compound	symmetry	case	theory	result
rhombohedral Sc₃S₂	R3̄m	-	GGA-PBEsol	C33 154.8 GPa; C44 51.66 GPa; isotropic Poisson ratio (VRH) 0.272; polycrystalline longitudinal sound velocity 6.611 km/s; transverse wave speed cT in a polycrystalline solid 3.701 km/s; Debye temperature from elastic constants 460.7 K
tetragonal Rh₈Sn (100) surface	I4/mmm	slab thickness = 8.1 Å	GGA-PBEsol	electron work function 4.53 eV